Q: What does DFT (r2SCAN) give for osmium beryllium silicide (Os₄Be₂Si₃) in Amm2, #38?
A: The crystallographic density Dx is 13.40 g cm⁻³, the decomposition energy (negative if stable) is 63 meV/atom, the cohesive energy per atom is 6.37 eV atom⁻¹ and the total density of states (TDOS) at EF is 0.33 per eV per atom.

Task: estimate the r2SCAN+U result for chromium oxide (Cr₅O₁₂) in P622, #177.
Answer: crystallographic density Dx 2.97 g cm⁻³ and decomposition energy (negative if stable) 114 meV/atom

Task: estimate the DFT (PBE) result for BaB₂O₃F₂ in P31m, #157.
Answer: crystallographic density Dx 4.50 g cm⁻³, decomposition energy (negative if stable) 19 meV/atom and cohesive energy per atom 6.19 eV atom⁻¹

Q: What does DFT (r2SCAN) give for molybdenum ruthenium hydride (Mo₃Ru₃H₅) in P3m1, #156?
A: The crystallographic density Dx is 10.26 g cm⁻³, the decomposition energy (negative if stable) is -8 meV/atom, the cohesive energy per atom is 4.35 eV atom⁻¹ and the total density of states (TDOS) at EF is 0.37 per eV per atom.